perovskite BaTiO3 with 1 In for Ti and 1 interstitial H in 8 formula units, lowest arrangement found, stress-free, space group P1 by r2SCAN+rVV10 (remark: not checked against measurements) → average bond length dav of Ba 2.856 Å, shortest bond distance involving barium 2.718 Å, Ba effective coordination number 11.8, maximum Ba displacement from the ideal position 0.20 Å, average bond length dav of Ti 1.931 Å, shortest bond distance involving titanium 1.823 Å
P21/c monoclinic phase of ZrO2 with Ba dopants at 6.25% of cation sites and charge-neutralizing O vacancies at 3.12% of sites, clamped to the polar phase's (001) plane at +2% biaxial strain, in its own lowest orientation, one quasi-random Zr30Ba2O62 cell by r2SCAN+rVV10 → average first-shell bond length of Ba 2.550 Å